First-principles data

PBE+D3(BJ) gives a Sb-on-S substitution (Sb$_\text{S}$) (next to 3 Ta) in TaMoS$_2$Se$_2$ (P3m1) (1 out of 8) a cell parameter a of 3.268 Å, a c of 12.66 Å, a ⟨d$_{NN}$⟩ (dopant site, 3-fold coordination) of 2.872 Å and an atomic volume change ΔΩ/Ω$_0$ of 1.166 %.
PBE predicts that a Ge-on-Al substitution (Ge$_\text{Al}$) (site 2 of 5) in Al$_{10}$WNb (P312) (1 out of 30) has a cell parameter a of 4.951 Å, a c of 8.992 Å, a ⟨d$_{NN}$⟩ (dopant site, 12-fold coordination) of 2.831 Å and an atomic volume change ΔΩ/Ω$_0$ of 0.128 %.